Crystal  Space group  Theory  Remark  Result
W2MoCo3  Pmm2  DFT-r2SCAN  -  a-axis length 2.671 angstrom; unit cell dimension b 3.537 angstrom; length of lattice vector c 8.238 angstrom; density 13.66 g/cm3; mean nearest-neighbour distance 2.545 angstrom; minimum distance from Mo to its nearest neighbors 2.601 angstrom
Sn2Se  P63/mmc, no. 194  DFT-HSE06  doubtful  density of states within about 0.2 eV of the Fermi energy 0.413 states/eV per atom